a 180° domain wall of (100) orientation in HfO$_{2}$ in its polar orthorhombic Pca2_1 structure (under -1% biaxial strain in the plane perpendicular to the polar axis, tetragonal pattern retained, polar layers displaced by ½ unit cell) was studied in LDA on r2SCAN+rVV10 geometries (remark: not checked against measurements), where its DW energy equals 563.5 mJ/m² and its barrier to translate the whole wall by one step with each O remaining in its original cation tetrahedron equals 19.4 mJ/m².

Within RPA@r2SCAN on r2SCAN+rVV10 geometries, the 180° domain wall on (100) in polar orthorhombic (Pca21) Hf0.5Zr0.5O2 (with the tetragonal pattern reversed and the polar layers in register, cations ordered in planes that alternate along c) (remark: not checked against measurements; in a short cell, with convergence untested) is found to have a DW energy of 267 mJ/m² and a wall-migration energy barrier for a single step of the entire wall, with O moving across the cation plane of 38.0 mJ/m².

Within DFT (PBEsol), a 180° domain wall of (010) orientation in ZrO$_{2}$ in its polar orthorhombic Pca2_1 structure (with the tetragonal pattern reversed and the polar layers shifted by half a cell, strained across the polar axis by 0% along a and +3% along b) (remark: not checked against measurements; the cell's two walls differ) is found to have a DW energy of 304.6 mJ/m² and a barrier to translate the whole wall by one step with each O remaining in its original cation tetrahedron of 237.8 mJ/m².